{"compound": "Al3PAsSb", "space_group": "P3m1", "system": "Se on the P site (Se_P), sublattice concentration 1/4", "method": "LDA", "remark": "doubtful", "total spin magnetic moment of the cell [μB]": 0.179, "maximum atom-resolved spin moment [μB]": 0.006}